| compound | system | theory | remark | result |
|---|---|---|---|---|
| a free-standing (101) film of 5 cation layers cut from tetragonal (P42/nmc) HfO2 | indexed on a 3.6 × 3.6 × 5.2 Å cell, with 4 HF taken up on each face per 45 Å² cell | r2SCAN+rVV10 | the same calculation in HSE06 missed its lab check; it may have no barrier to the lower form; sensitive to the arrangement of H; only metastable; the k-mesh can miss a band edge | bulk-referenced ionization potential on the side with the higher vacuum level 6.66 eV; ionization energy (IE) from the bulk VBM to the lower of the two faces' vacuum levels 6.61 eV |
| T-phase (P42/nmc) ZrO2 (001) film with 6 layers of metal ions and vacuum on both sides | H2O adsorbed on both surfaces at 4 per 26 Å² each, indexed to lattice parameters 3.6, 3.6 and 5.2 Å | HSE06 on r2SCAN+rVV10 geometries | not checked against measurements; it may have no barrier to the lower form; some molecules are loosely bound and turn easily; sensitive to the arrangement of H; only metastable; the k-mesh can miss a band edge | E_vac − E_VBM averaged over both surfaces 8.18 eV; EA (average of both surfaces) 2.47 eV; theoretical band gap (counting any surface states) 5.71 eV |